According to r2SCAN+rVV10, Mn3SiBi2 (#2) has a theoretical bandgap energy of 0.00 eV.
At the DFT-r2SCAN level, Gd2MgO4 (P-3m1) shows an enthalpy of formation of -3.44 eV per atom.
According to DFT-r2SCAN, a (111)-oriented Fe4Rh3Ir9 surface (#123) has a surface energy of 2.92 J m⁻².
At the r2SCAN+rVV10 level, SnMoN2 (#61) shows a volume per atom of 14.0 A^3/atom.